Simulation summary

crystal & case & theory & remark & ¹⁷O quadrupolar coupling constant C_Q [MHz] \\
\hline
melt-quenched amorphous InGaZnO4 (quench rate 270 K/ps) & O atom (bonded to 2 In and 1 Ga; 2.53 Å from the defect) at interstitial H (charge -1; as H on metal; nearest metals Zn at 1.6 Å, In at 1.8 Å, Zn at 3.0 Å, Ga at 3.2 Å and In at 3.3 Å) & LAK on r2SCAN geometries & such values missed their lab check; a learned potential made the glass; usually not the lowest form at this charge; includes a lasting rearrangement of the glass & 5.74 \\